[r2SCAN] K3RhF6 (C2/m): effective electron mass in the b direction = 6.0 m_e, me* at 15° from c = 7.2 m_e, electron eff. mass (15° off the (100) normal) = 9.0 m_e
[r2SCAN] Tm3O4Cl (Cmcm): me* along a = 0.37 m_e, electron mass parallel to the c-axis = 0.47 m_e, effective electron mass in the b direction = 0.58 m_e
[r2SCAN+rVV10] Ca2LaCuSe4 (Cmcm, #63): me* along a = 0.41 m_e, effective electron mass in the b direction = 0.52 m_e, electron mass parallel to the c-axis = 0.61 m_e
[r2SCAN] potassium nonahydridorhenate(VII) (P-62m, #189): mn* parallel to the (001) plane = 4.4 m_e, electron mass parallel to the c-axis = 3.2 m_e